According to r2SCAN+rVV10, a Cl atom (bonded to 4 Cu of the surface) of reacted SiH2Cl2 (split into ClH2Si (on Cu) and Cl (on Cu)) on Cu(100) (clean surface) (θ = 0.99 nm⁻²) (remark: other products may be lower) has a shortest Cl–Cu_surf bond distance of 2.43 Å, a longest Cl–Cu bond length to the surface of 2.49 Å and a height h above the top non-H atom of the adsorbate-free slab of 1.7 Å.